First-principles data

initially clean Si(100)-p(2×2) (asymmetric dimers) with 3.4 Br/nm² added, recoil ejection of Br from the surface, outward normal impulse on an outermost bromine atom bound to 1 surface silicon atom, 1.18 nm² simulation cell at 0 K by r²SCAN (remark: Bader's method divides the host's own bonds unreliably) → mean partial charge from Bader analysis on the silicon attached to it before momentum transfer 0.56 e